First-principles data

## chlorine substituting for oxygen in amorphous gallium zinc oxide with Ga:Zn = 1:1, averaged over sites
DFT-HSE06 results
remark: a learned potential made the glass; not checked against measurements
reaction energy ΔE for V_O (charge 0) + ½Cl₂ → filled site (charge +1) with EF at the conduction band minimum (negative if favourable): -1.44 eV
reaction energy ΔE for V_O (charge +2) + ½Cl₂ → filled site (charge +1) with EF at the conduction band minimum (negative if favourable): -2.74 eV